Computed values

Compound, Case, Method, Energy of mixing from Bi3SbSe2Te4 and Bi3SbS2Te4 as such sheets [meV/atom]
Bi3SSbSeTe4, isolated sheet, MACE-MPA-0+D3(BJ) (machine-learned potential), 0.927